compound	symmetry	theory	result
CrO3	Ama2	DFT (r2SCAN)	strongest Raman line above 50 cm⁻¹ 1070 cm⁻¹; scattering efficiency of the strongest Raman line above 50 cm⁻¹ 454.6 10⁻⁹ per cm and steradian; scattering efficiency of all the Raman lines above 50 cm⁻¹, longitudinal ones aside 1897.3 10⁻⁹ per cm and steradian; share of the strongest Raman line in the area of all above 50 cm⁻¹, longitudinal ones aside 24 %; highest vibration at Γ, without the longitudinal shift 1070 cm⁻¹
CsHg₂I₅	P321	r2SCAN+rVV10	net moment 0.00 μB per atom